With HSEsol+SOC, we obtain for BaPd2Ga (R-3m) a density of states within about 0.2 eV of the Fermi level of 0.411 states/eV per atom and a mean Fermi velocity of 5.947 10⁵ m/s.
Calculations on the Sc-Zr-Pd compound ScZrPd6 (P4/mmm) with DFT-HSE06 (remark: doubtful) yield a density of states within about 0.4 eV of the Fermi level of 0.131 states/eV per atom.
With mBEEF, we obtain for ordered Hf0.6Ti0.4N (I4/mmm) a density of states within about 0.2 eV of the Fermi level of 0.393 states/eV per atom.
Calculations on TiMoCN (P-3m1) with DFT-r2SCAN yield a density of states within about 0.4 eV of the Fermi level of 0.496 states/eV per atom.